Computed values

Zn2Al (C2/m) | r2SCAN+SOC | density of electronic states g(E) within roughly 0.2 eV on either side of the Fermi level: 0.290 states/eV per atom
RuSc₆P₂ (P6̄2m) | LDA (VWN) | density of electronic states g(E) within roughly 0.2 eV on either side of the Fermi level: 1.177 states/eV per atom
Ti2CN (P63/mmc) | DFT-HSE06 | density of electronic states g(E) within roughly 0.2 eV on either side of the Fermi level: 0.299 states/eV per atom
RhMoZrHf (P4mm) | TPSS | density of electronic states g(E) within roughly 0.2 eV on either side of the Fermi level: 0.828 states/eV per atom | average band velocity magnitude at E_F: 3.386 10⁵ m/s
Mo₂NbSe₂Te₄ (P3m1), (0001) in-plane biaxial strain of -4.5%, no out-of-plane cell relaxation | HISS+SOC | density of electronic states g(E) within roughly 0.2 eV on either side of the Fermi level: 0.365 states/eV per atom
HfZr2Ru3 (P4/mmm) | OFR2 | density of electronic states g(E) within roughly 0.2 eV on either side of the Fermi level: 0.266 states/eV per atom
V2O (P-3m1) | DFT-r2SCAN | density of electronic states g(E) within roughly 0.2 eV on either side of the Fermi level: 0.645 states/eV per atom | average band velocity magnitude at E_F: 2.615 10⁵ m/s | Drude plasma energy ħω_p averaged over directions: 3.866 eV | ab-plane unscreened plasma frequency: 4.544 eV | free-carrier plasma energy in the c direction: 1.879 eV | ρ × λ (directional average): 11.81 10⁻¹⁶ Ω m²
Pd2CuSn4 (R-3m), +1.8% shear strain between [0001] and [1-100] | AM05 | density of electronic states g(E) within roughly 0.2 eV on either side of the Fermi level: 0.373 states/eV per atom